* PdAuZn2 (P4/mmm), (1 1 0) surface plane, PdAuZn2 termination above PdAuZn2: r²SCAN perpendicular relaxation of the outermost palladium atoms away from the slab's central plane -0.13 Å, perpendicular relaxation of the outermost gold atoms away from the slab's central plane 0.01 Å, perpendicular relaxation of the outermost zinc atoms away from the slab's central plane 0.05 Å
* orthorhombic molybdenum monoboride, (0 1 0) surface plane, Mo termination above B: r²SCAN perpendicular relaxation of the outermost molybdenum atoms away from the slab's central plane -0.11 Å
* Rb3AuPb4 (Pmmn), (0 1 0) surface plane, a half layer of Rb termination above Pb: r²SCAN (remark: The ionisation energy lies outside the usual range, so it may be wrong) perpendicular relaxation of the outermost rubidium atoms away from the slab's central plane -0.23 Å
* cubic inverse perovskite Ca3SiO, (2 1 0) surface plane, a half layer of CaSi termination above Ca2O: r²SCAN perpendicular relaxation of the outermost silicon atoms away from the slab's central plane -0.40 Å, perpendicular relaxation of the outermost calcium atoms away from the slab's central plane -0.40 Å
* GdBiO4 (P21/c), (001) surface, ending in O over GdO: r²SCAN perpendicular relaxation of the outermost oxygen atoms away from the slab's central plane 0.00 Å
* TiCoP (Pnma), (001) surface, ending in Co over P: r²SCAN perpendicular relaxation of the outermost cobalt atoms away from the slab's central plane -0.23 Å
* Sc2AuGa2 (P4/mbm), (100) surface, ending in half a plane of Au over Ga: r²SCAN perpendicular relaxation of the outermost gold atoms away from the slab's central plane -0.34 Å
* MnP-type palladium monogermanide (Pnma), (0 1 1) surface plane, Ge termination above Pd: r²SCAN perpendicular relaxation of the outermost germanium atoms away from the slab's central plane -0.10 Å